{"formula": "substitutional carbon (C_O) with additional hydrogen near the a-SiO2/a-InGaZnO4 heterointerface", "case": "1.7 angstroms inside the InGaZnO4 (amorphous) from interface 1", "xc": "HSE06", "remark": "one site in one model; the passivant doesn't stay bonded at the defect; its depth differs with its charge; this method missed its lab check", "C-13 A_iso for the atom with the most unpaired spin in the 0 charge state [MHz]": 128.1}
{"formula": "O interstitial near the Al2O3/4H-SiC(0001) interface", "case": "0.4 Å into the amorphous Al2O3 from interface 2, the C face, (000-1), of 4H-SiC against Al2O3, bonded to 1 C + 2 Si at charge +2, bonded to 1 Al + 1 C at charge -2", "xc": "HSE06", "remark": "one site in one model; involves a charge that breaks a bond of the interface's own; this method missed its lab check", "C-13 A_iso for the atom with the most unpaired spin in the -1 charge state [MHz]": 13.0}
{"formula": "substitutional carbon (C_O) with additional hydrogen near the a-Al2O3/a-InGaZn4O7 heterointerface", "case": "1.9 angstroms inside the InGaZn4O7 (amorphous) from interface 1", "xc": "HSE06", "remark": "one site in one model; the passivant doesn't stay bonded at the defect; this method missed its lab check", "C-13 A_iso for the atom with the most unpaired spin in the 0 charge state [MHz]": 68.4}
{"formula": "Si vacancy (V_Si) near the SiO2/4H-SiC(11-20) interface", "case": "in 4H-SiC, d = 6.8 Å from interface 1, site CN = 4 (C)", "xc": "HSE06", "remark": "one site in one model; the defect moves or rebonds away from this site; this method missed its lab check", "C-13 A_iso for the atom with the most unpaired spin in the +1 charge state [MHz]": 115.0}